Compound & Space group & Functional & Calculated energy gap [eV] \\
\hline
CaBiAsO4Cl2 & No. 2 & hybrid DFT (HSE06) & 4.58 \\
Sc3BSe6 & No. 12 & r2SCAN+rVV10 & 1.09 \\
NbMg2N3 & No. 9 & DD-r2SCANH with spin-orbit coupling & 2.68 \\
G-La2Si2O7 & - & DD-r2SCANH with spin-orbit coupling & 8.53 \\